Simulation summary

[DFT (PBEsol)] Mn4HfTi (P-3m1) (remark: without LO-TO splitting): top optical phonon = 345 cm⁻¹
[r2SCAN meta-GGA] Pb2SiGe2 (Cm): density = 6.789 g/cm³, mean distance to the nearest neighbour = 2.541 Å, lattice constant a = 22.67 Å, lattice constant b = 4.227 Å, lattice constant c = 6.224 Å, β of the conventional cell = 105.4 °
[SevenNet-l3i5 (machine-learned potential)] NbAs6O12 (R-3) (remark: without LO-TO splitting): top optical phonon = 841 cm⁻¹
[HSE06 hybrid DFT] ZnCd2Mg2Se5 (Imm2): theoretical smallest direct gap = 2.384 eV, median energy of the optical transitions = 6.524 eV
[r2SCAN meta-GGA] AlMg2 (Cmcm): energy relative to the C2/c structure = 1.56 meV/atom
[DFT (PBEsol)] Sn3HfO8 (Cmmm), -2.25% (100) biaxial strain: volume = 11.8 Å³ per atom
[DFT (PBEsol)] Pt5Ni4Co (P4/mmm), +3.6% shear strain between [110] and [001]: theoretical band gap = 0.00 eV
[PBEsol+DMFT] RhCsS2 (R3m): largest lasting moment of a d shell in the paramagnet = 0.023 μB, largest instantaneous moment of a d shell = 1.170 μB